r²SCAN predicts that ZrPt4Ga6 (P-6m2, #187) (elements: Ga and Pt) has an energy of the cheapest swap of Ga and Pt of 0.92 eV.